First-principles data

DD-RSH-CAM run on Si2ON2 (Cmc21), In on Si's site (remark: a lower state may be missing; this method missed its lab check on levels) finished: E_ZPL (electron capture, initial charge 0) = 6.19 eV, lattice relaxation energy for electron capture by the 0 charge state = 1.23 eV, average phonon energy for electron capture in charge state 0 = 92 meV, lower limit of the Huang-Rhys parameter for electron capture at q = 0 = 13.4, classical barrier height Eb for radiationless electron capture at defect charge 0 = 4.97 eV, photoluminescence peak energy for radiative recombination of a conduction-band electron with the defect in charge state 0 = 4.95 eV
DFT-HSE06 run on monoclinic GaAl7N8 (Cm), Bi substituting for Ga, atomically ordered alloy finished: zero-phonon energy for hole capture at a centre of charge 0 = 2.62 eV, reorganisation energy λ for hole capture by a centre of charge 0 = 0.73 eV, mean energy of the phonons coupled to hole capture by a centre of charge 0 = 68 meV, lower bound to the Huang-Rhys S factor for hole capture at a centre in charge state 0 = 10.9, classical activation energy for non-radiative capture of a hole by the defect with charge 0 = 1.22 eV, Eem (radiative h⁺ capture, initial charge 0) = 1.89 eV
DFT-HSE06 run on 2H-tungsten diselenide, Pb substituting for W finished: E_ZPL (electron capture, initial charge 0) = 0.91 eV, lattice relaxation energy for electron capture by the 0 charge state = 0.06 eV, photoluminescence peak energy for radiative recombination of a conduction-band electron with the defect in charge state 0 = 0.85 eV, spectral width of the emission at T = 300 K (e⁻ capture, initial q = 0) = 0.13 eV
DFT-HSE06 run on rhombohedral indium gallium zinc oxide (R3m), Mg substituting for Ga (remark: a lower state may be missing; a charge may not be stable; not checked against measurements) finished: E_ZPL (electron capture, initial charge 0) = 2.47 eV, lattice relaxation energy for electron capture by the 0 charge state = 1.44 eV, average phonon energy for electron capture in charge state 0 = 42 meV, lower limit of the Huang-Rhys parameter for electron capture at q = 0 = 34.2, classical barrier height Eb for radiationless electron capture at defect charge 0 = 0.18 eV, photoluminescence peak energy for radiative recombination of a conduction-band electron with the defect in charge state 0 = 1.03 eV
r2SCAN with HSE06 band edges run on CuAu-ordered GaAlAs2 (P-4m2), interstitial B atom, atomically ordered alloy (remark: a lower state may be missing) finished: zero-phonon energy for hole capture at a centre of charge -1 = 1.02 eV, reorganisation energy λ for hole capture by a centre of charge -1 = 0.01 eV, full width at half maximum of the emission band at 300 K for hole capture at charge -1 = 0.05 eV
r2SCAN with HSE06 band edges run on cubic carbon (Fd-3m), substitutional Rh dopant finished: zero-phonon energy for hole capture at a centre of charge 0 = 3.07 eV, reorganisation energy λ for hole capture by a centre of charge 0 = 0.32 eV, mean energy of the phonons coupled to hole capture by a centre of charge 0 = 93 meV, lower bound to the Huang-Rhys S factor for hole capture at a centre in charge state 0 = 3.4, classical activation energy for non-radiative capture of a hole by the defect with charge 0 = 5.89 eV, full width at half maximum of the emission band at 300 K for hole capture at charge 0 = 0.42 eV
r2SCAN with HSE06 band edges run on zinc-blende boron phosphide, interstitial Fe atom (remark: a lower state may be missing) finished: E_ZPL (electron capture, initial charge +1) = 1.49 eV, lattice relaxation energy for electron capture by the +1 charge state = 0.12 eV, average phonon energy for electron capture in charge state +1 = 59 meV, lower limit of the Huang-Rhys parameter for electron capture at q = +1 = 2.0, classical barrier height Eb for radiationless electron capture at defect charge +1 = 4.01 eV, spectral width of the emission at T = 300 K (e⁻ capture, initial q = +1) = 0.22 eV
DD-RSH-CAM run on zinc-blende ZnSe (F-43m), Si on Se's site finished: zero-phonon energy for hole capture at a centre of charge -1 = 1.69 eV, reorganisation energy λ for hole capture by a centre of charge -1 = 0.44 eV, mean energy of the phonons coupled to hole capture by a centre of charge -1 = 21 meV, lower bound to the Huang-Rhys S factor for hole capture at a centre in charge state -1 = 20.4, classical activation energy for non-radiative capture of a hole by the defect with charge -1 = 0.90 eV, Eem (radiative h⁺ capture, initial charge -1) = 1.25 eV
DD-RSH-CAM run on rutile tin dioxide (P42/mnm), interstitial Ag atom (remark: a lower state may be missing; this method missed its lab check on levels) finished: zero-phonon energy for hole capture at a centre of charge +1 = 2.19 eV, reorganisation energy λ for hole capture by a centre of charge +1 = 1.47 eV, mean energy of the phonons coupled to hole capture by a centre of charge +1 = 46 meV, classical activation energy for non-radiative capture of a hole by the defect with charge +1 = 0.09 eV
DFT-HSE06 run on YAG (Y3Al5O12) (Ia-3d), Ta on Y's site finished: zero-phonon energy for hole capture at a centre of charge +1 = 3.53 eV, reorganisation energy λ for hole capture by a centre of charge +1 = 0.98 eV, mean energy of the phonons coupled to hole capture by a centre of charge +1 = 79 meV, lower bound to the Huang-Rhys S factor for hole capture at a centre in charge state +1 = 12.5, classical activation energy for non-radiative capture of a hole by the defect with charge +1 = 1.65 eV, Eem (radiative h⁺ capture, initial charge +1) = 2.55 eV
r2SCAN with HSE06 band edges run on tetragonal barium titanate, Cr substituting for Ti (remark: the perfect host is probably unstable at 0 K; a charge may not be stable; this method missed its lab check on levels) finished: E_ZPL (electron capture, initial charge 0) = 1.74 eV, lattice relaxation energy for electron capture by the 0 charge state = 1.12 eV, average phonon energy for electron capture in charge state 0 = 69 meV, lower limit of the Huang-Rhys parameter for electron capture at q = 0 = 16.3, classical barrier height Eb for radiationless electron capture at defect charge 0 = 0.09 eV
DFT-HSE06 run on 2H-molybdenum disulfide, Pt substituting for Mo finished: E_ZPL (electron capture, initial charge 0) = 0.81 eV, lattice relaxation energy for electron capture by the 0 charge state = 0.15 eV, average phonon energy for electron capture in charge state 0 = 25 meV, lower limit of the Huang-Rhys parameter for electron capture at q = 0 = 6.2, classical barrier height Eb for radiationless electron capture at defect charge 0 = 0.70 eV, photoluminescence peak energy for radiative recombination of a conduction-band electron with the defect in charge state 0 = 0.65 eV
DFT-HSE06 run on 2H-molybdenum ditelluride (P63/mmc), Si substituting for Te (remark: a lower state may be missing) finished: zero-phonon energy for hole capture at a centre of charge -1 = 1.04 eV, reorganisation energy λ for hole capture by a centre of charge -1 = 0.45 eV, mean energy of the phonons coupled to hole capture by a centre of charge -1 = 21 meV, lower bound to the Huang-Rhys S factor for hole capture at a centre in charge state -1 = 21.2, classical activation energy for non-radiative capture of a hole by the defect with charge -1 = 0.19 eV, Eem (radiative h⁺ capture, initial charge -1) = 0.59 eV
r2SCAN with HSE06 band edges run on rhombohedral yttrium oxyfluoride (R-3m), As substituting for F finished: zero-phonon energy for hole capture at a centre of charge 0 = 3.47 eV, reorganisation energy λ for hole capture by a centre of charge 0 = 1.18 eV, mean energy of the phonons coupled to hole capture by a centre of charge 0 = 49 meV, classical activation energy for non-radiative capture of a hole by the defect with charge 0 = 1.12 eV, full width at half maximum of the emission band at 300 K for hole capture at charge 0 = 0.66 eV
DD-RSH-CAM run on zinc-blende InP (F-43m), Ag on In's site (remark: may be too deep) finished: E_ZPL (electron capture, initial charge -1) = 0.66 eV, lattice relaxation energy for electron capture by the -1 charge state = 0.14 eV, average phonon energy for electron capture in charge state -1 = 26 meV, lower limit of the Huang-Rhys parameter for electron capture at q = -1 = 5.4, classical barrier height Eb for radiationless electron capture at defect charge -1 = 0.49 eV, photoluminescence peak energy for radiative recombination of a conduction-band electron with the defect in charge state -1 = 0.52 eV
DFT-HSE06 run on 3C-silicon carbide, Cd substituting for C (remark: a lower state may be missing) finished: E_ZPL (electron capture, initial charge +3) = 1.17 eV, lattice relaxation energy for electron capture by the +3 charge state = 0.18 eV, average phonon energy for electron capture in charge state +3 = 82 meV, classical barrier height Eb for radiationless electron capture at defect charge +3 = 1.39 eV, photoluminescence peak energy for radiative recombination of a conduction-band electron with the defect in charge state +3 = 1.00 eV, spectral width of the emission at T = 300 K (e⁻ capture, initial q = +3) = 0.30 eV
r2SCAN with HSE06 band edges run on magnesium aluminate spinel, interstitial Cl atom (remark: a lower state may be missing; not converged with the cell's size; the guest may have taken a host atom's site) finished: zero-phonon energy for hole capture at a centre of charge -1 = 3.80 eV, reorganisation energy λ for hole capture by a centre of charge -1 = 1.52 eV, mean energy of the phonons coupled to hole capture by a centre of charge -1 = 61 meV, lower bound to the Huang-Rhys S factor for hole capture at a centre in charge state -1 = 24.9, classical activation energy for non-radiative capture of a hole by the defect with charge -1 = 0.85 eV, full width at half maximum of the emission band at 300 K for hole capture at charge -1 = 0.79 eV
DD-RSH-CAM run on ferroelectric lithium niobate (R3c), Cu substituting for Li (remark: a charge may not be stable; this method missed its lab check on levels) finished: E_ZPL (electron capture, initial charge +2) = 4.52 eV, lattice relaxation energy for electron capture by the +2 charge state = 1.36 eV, average phonon energy for electron capture in charge state +2 = 73 meV, lower limit of the Huang-Rhys parameter for electron capture at q = +2 = 18.6, classical barrier height Eb for radiationless electron capture at defect charge +2 = 1.84 eV, photoluminescence peak energy for radiative recombination of a conduction-band electron with the defect in charge state +2 = 3.16 eV
r2SCAN with HSE06 band edges run on HfO2 (Pca21), interstitial W (remark: a lower state may be missing; an unsure finite-size correction; a charge may not be stable) finished: E_ZPL (electron capture, initial charge +4) = 3.52 eV, lattice relaxation energy for electron capture by the +4 charge state = 1.00 eV, average phonon energy for electron capture in charge state +4 = 75 meV, lower limit of the Huang-Rhys parameter for electron capture at q = +4 = 13.4, classical barrier height Eb for radiationless electron capture at defect charge +4 = 1.58 eV, spectral width of the emission at T = 300 K (e⁻ capture, initial q = +4) = 0.68 eV
DD-RSH-CAM run on cubic scandium oxide, Cl substituting for O (remark: this method missed its lab check on levels) finished: zero-phonon energy for hole capture at a centre of charge 0 = 6.03 eV, reorganisation energy λ for hole capture by a centre of charge 0 = 1.24 eV, mean energy of the phonons coupled to hole capture by a centre of charge 0 = 64 meV, lower bound to the Huang-Rhys S factor for hole capture at a centre in charge state 0 = 19.4, classical activation energy for non-radiative capture of a hole by the defect with charge 0 = 4.65 eV, Eem (radiative h⁺ capture, initial charge 0) = 4.79 eV
r2SCAN with HSE06 band edges + a polaron self-interaction correction run on β-silicon nitride, Cd substituting for Si finished: E_ZPL (electron capture, initial charge -1) = 3.91 eV, lattice relaxation energy for electron capture by the -1 charge state = 0.77 eV, average phonon energy for electron capture in charge state -1 = 94 meV, lower limit of the Huang-Rhys parameter for electron capture at q = -1 = 8.2, classical barrier height Eb for radiationless electron capture at defect charge -1 = 3.18 eV, spectral width of the emission at T = 300 K (e⁻ capture, initial q = -1) = 0.65 eV
DD-RSH-CAM run on aluminum arsenide, Ir substituting for Al finished: E_ZPL (electron capture, initial charge +1) = 1.49 eV, lattice relaxation energy for electron capture by the +1 charge state = 0.29 eV, average phonon energy for electron capture in charge state +1 = 27 meV, lower limit of the Huang-Rhys parameter for electron capture at q = +1 = 10.6, classical barrier height Eb for radiationless electron capture at defect charge +1 = 1.27 eV, photoluminescence peak energy for radiative recombination of a conduction-band electron with the defect in charge state +1 = 1.21 eV
DFT-HSE06 run on rutile TiO2 (P42/mnm), Ta on Ti's site (remark: this method missed its lab check on levels) finished: zero-phonon energy for hole capture at a centre of charge 0 = 3.18 eV, reorganisation energy λ for hole capture by a centre of charge 0 = 0.78 eV, mean energy of the phonons coupled to hole capture by a centre of charge 0 = 83 meV, lower bound to the Huang-Rhys S factor for hole capture at a centre in charge state 0 = 9.4, classical activation energy for non-radiative capture of a hole by the defect with charge 0 = 1.83 eV, Eem (radiative h⁺ capture, initial charge 0) = 2.40 eV
DFT-HSE06 run on cubic In3AlAs4 (P-43m), interstitial C atom, atomically ordered alloy (remark: a lower state may be missing; this method missed its lab check on levels) finished: zero-phonon energy for hole capture at a centre of charge 0 = 0.78 eV, reorganisation energy λ for hole capture by a centre of charge 0 = 0.58 eV
r2SCAN with HSE06 band edges run on triclinic HZO (P-1), Pb substituting for Hf, atomically ordered alloy finished: zero-phonon energy for hole capture at a centre of charge -2 = 2.93 eV, reorganisation energy λ for hole capture by a centre of charge -2 = 0.84 eV, mean energy of the phonons coupled to hole capture by a centre of charge -2 = 65 meV, lower bound to the Huang-Rhys S factor for hole capture at a centre in charge state -2 = 12.8, classical activation energy for non-radiative capture of a hole by the defect with charge -2 = 1.30 eV, full width at half maximum of the emission band at 300 K for hole capture at charge -2 = 0.60 eV
DFT-HSE06 run on tetragonal lead titanate, Mo substituting for Ti finished: E_ZPL (electron capture, initial charge +2) = 1.60 eV, lattice relaxation energy for electron capture by the +2 charge state = 0.84 eV, average phonon energy for electron capture in charge state +2 = 79 meV, lower limit of the Huang-Rhys parameter for electron capture at q = +2 = 10.6, classical barrier height Eb for radiationless electron capture at defect charge +2 = 0.17 eV, photoluminescence peak energy for radiative recombination of a conduction-band electron with the defect in charge state +2 = 0.77 eV
DFT-HSE06 run on alpha-gallium oxide, Cr substituting for Ga (remark: this method missed its lab check on levels) finished: E_ZPL (electron capture, initial charge +1) = 3.19 eV, lattice relaxation energy for electron capture by the +1 charge state = 1.08 eV, average phonon energy for electron capture in charge state +1 = 81 meV, lower limit of the Huang-Rhys parameter for electron capture at q = +1 = 13.2, classical barrier height Eb for radiationless electron capture at defect charge +1 = 1.04 eV, photoluminescence peak energy for radiative recombination of a conduction-band electron with the defect in charge state +1 = 2.12 eV
DFT-HSE06 run on h-BN (P63/mmc), interstitial Fe (remark: a lower state may be missing; this method missed its lab check on levels) finished: zero-phonon energy for hole capture at a centre of charge 0 = 3.37 eV, reorganisation energy λ for hole capture by a centre of charge 0 = 0.41 eV, mean energy of the phonons coupled to hole capture by a centre of charge 0 = 124 meV, lower bound to the Huang-Rhys S factor for hole capture at a centre in charge state 0 = 3.3, classical activation energy for non-radiative capture of a hole by the defect with charge 0 = 5.33 eV, Eem (radiative h⁺ capture, initial charge 0) = 2.96 eV
DFT-HSE06 run on wurtzite cadmium sulfide (P63mc), interstitial Co atom (remark: a lower state may be missing; this method missed its lab check on levels) finished: E_ZPL (electron capture, initial charge +2) = 1.24 eV, lattice relaxation energy for electron capture by the +2 charge state = 0.51 eV, photoluminescence peak energy for radiative recombination of a conduction-band electron with the defect in charge state +2 = 0.73 eV, spectral width of the emission at T = 300 K (e⁻ capture, initial q = +2) = 0.40 eV
DD-RSH-CAM run on zinc-blende GeSi (F-43m), interstitial Zn atom (remark: a lower state may be missing; this method missed its lab check on levels) finished: zero-phonon energy for hole capture at a centre of charge 0 = 0.53 eV, reorganisation energy λ for hole capture by a centre of charge 0 = 0.04 eV, Eem (radiative h⁺ capture, initial charge 0) = 0.49 eV, full width at half maximum of the emission band at 300 K for hole capture at charge 0 = 0.11 eV
DFT-HSE06 run on cubic yttrium oxide (Ia-3), interstitial Mo atom (remark: a lower state may be missing; this method missed its lab check on levels) finished: zero-phonon energy for hole capture at a centre of charge +2 = 2.95 eV, reorganisation energy λ for hole capture by a centre of charge +2 = 0.97 eV, mean energy of the phonons coupled to hole capture by a centre of charge +2 = 60 meV, lower bound to the Huang-Rhys S factor for hole capture at a centre in charge state +2 = 16.2, classical activation energy for non-radiative capture of a hole by the defect with charge +2 = 1.02 eV, Eem (radiative h⁺ capture, initial charge +2) = 1.99 eV
DD-RSH-CAM run on cristobalite-like GeSe2 (I-42d), interstitial Si (remark: a lower state may be missing; a charge may not be stable; this method missed its lab check on levels) finished: E_ZPL (electron capture, initial charge +1) = 1.55 eV, lattice relaxation energy for electron capture by the +1 charge state = 0.48 eV, average phonon energy for electron capture in charge state +1 = 18 meV, classical barrier height Eb for radiationless electron capture at defect charge +1 = 0.60 eV, photoluminescence peak energy for radiative recombination of a conduction-band electron with the defect in charge state +1 = 1.07 eV, spectral width of the emission at T = 300 K (e⁻ capture, initial q = +1) = 0.38 eV